First-principles data

We ran r2SCAN+rVV10 on the reaction O-H* + RuO4 → O-RuO3(OH)* at a full inhibitor layer of methanesulfonic acid (bound by MeSO3H + OH* → CH3SO3* + H2O; 3.4 per nm²), less one molecule per cell, on amorphous SiO₂ with 4.1 OH per 100 Å² of surface (cell footprint 1.45 nm²) (remark: one patch of a glass that a learned potential made; the slab has a lower form) and found that its reacting H-O distance at the transition state (shorter of two) is 1.09 Å, its reacting H-O distance at the transition state (longer of two) is 1.37 Å and its reacting Ru-O distance at the transition state is 2.27 Å.